Calculations on Ta2Nb5Ir (I4/mmm, #139) with r2SCAN yield a bulk modulus K of 210 GPa.
Calculations on Ba2MnHfO6 (Fm-3m, #225) with r²SCAN+U yield a bulk modulus K of 173 GPa.
Calculations on Ca2ZnN2 (I4/mmm, #139) with r2SCAN yield a bulk modulus K of 88 GPa.
With r2SCAN, we obtain for Sc2AuAlC (P4/mmm, #123) a bulk modulus K of 127 GPa.
With r2SCAN, we obtain for β-Rb2C2O4 a bulk modulus K of 32 GPa.
With r2SCAN, we obtain for MnFe2Zn6 (C2/m) a bulk modulus K of 110 GPa.
Calculations on Ca2Mg3Ir2Ga (Cm, #8) with r2SCAN yield a bulk modulus K of 56 GPa.
With r2SCAN, we obtain for TiAs2 (Pnnm) a bulk modulus K of 113 GPa.
With r2SCAN, we obtain for Li4NpO5 (I4/m, #87) a bulk modulus K of 91 GPa.
With r²SCAN+rVV10, we obtain for Sr2IrZn (R3m, #160) a bulk modulus K of 28 GPa.
With r2SCAN, we obtain for antiperovskite Mg3AsN (Pm-3m, #221) a bulk modulus K of 95 GPa.
Calculations on LaSc2Cu4Al (R-3m, #166) with r2SCAN yield a bulk modulus K of 71 GPa.
Calculations on Zn3CrN4 (Pmn21, #31) with r2SCAN yield a bulk modulus K of 169 GPa.
Calculations on Y3RhPtIn3Ge (P-6, #174) with r2SCAN yield a bulk modulus K of 99 GPa.
Calculations on TbCoC2 (Amm2, #38) with r2SCAN yield a bulk modulus K of 182 GPa.
Calculations on ZrNb2Al2 (P4/mbm, #127) with r2SCAN yield a bulk modulus K of 145 GPa.
With r2SCAN, we obtain for Ag2CuGeS4 (Pmn21, #31) a bulk modulus K of 67 GPa.
With r2SCAN, we obtain for Ti2PdZn5 (I4/mmm, #139) a bulk modulus K of 122 GPa.
With r2SCAN, we obtain for Ce2WN4 (I4/mmm, #139) a bulk modulus K of 203 GPa.
With r2SCAN, we obtain for Cu2MnSnSe3S (Cm, #8) a bulk modulus K of 63 GPa.
With r²SCAN+U, we obtain for AgCoRhF6 (P312, #149) a bulk modulus K of 57 GPa.
With r2SCAN, we obtain for Cs2CrO4 (Pnma, #62) a bulk modulus K of 25 GPa.
With r²SCAN+rVV10, we obtain for GaSeF (Pnnm, #58) a bulk modulus K of 35 GPa.
Calculations on Ca3InAs2N (Immm, #71) with r2SCAN yield a bulk modulus K of 66 GPa.